Simulation summary

Q: What does r2SCAN+rVV10 give for P-3m1 CaO2H2(0001) on Pmn21 Cu2ZnSiS4(010)?
A: The W_sep is 0.267 J m-2, the shortest distance across the interface is 2.61 angstrom and the dipole-induced potential shift at the interface is -0.374 eV.